DFT results

* GaSnBi (space group I4mm, tetragonal): r²SCAN+rVV10 formation energy from the elements 0.18 eV atom⁻¹
* Ca₃Zn₈ (space group Immm, orthorhombic): DFT (r2SCAN) formation energy from the elements -0.27 eV atom⁻¹
* K₂CeCdO₄ (space group P2/m, monoclinic): DFT (r2SCAN) formation energy from the elements -2.27 eV atom⁻¹
* Ni₅CuZn₂ (space group Pbam, orthorhombic): DFT (r2SCAN) formation energy from the elements -0.10 eV atom⁻¹
* PtAg5Zn6 (space group Immm): DFT (r2SCAN) formation energy from the elements -0.14 eV atom⁻¹
* Tb₆FeSb₂ (space group P6̄2m, hexagonal): r²SCAN+rVV10 formation energy from the elements -0.66 eV atom⁻¹
* AuAsF₆ (space group Ia3̄, cubic): DFT (r2SCAN) formation energy from the elements -1.81 eV atom⁻¹
* AuAlSn (space group C2/m, monoclinic): DFT (r2SCAN) formation energy from the elements -0.18 eV atom⁻¹
* EuRuOsP₂ (space group I4̄m2, tetragonal): DFT (r2SCAN) formation energy from the elements -0.94 eV atom⁻¹
* Fr2AuCl4 (space group P4/mmm): r²SCAN+rVV10 formation energy from the elements -1.49 eV atom⁻¹
* Zr₃RhPt₂ZnIn₂ (space group Amm2, orthorhombic): DFT (r2SCAN) formation energy from the elements -0.85 eV atom⁻¹
* K₂AgBr₄ (space group P4/mmm, tetragonal): r²SCAN+rVV10 formation energy from the elements -1.26 eV atom⁻¹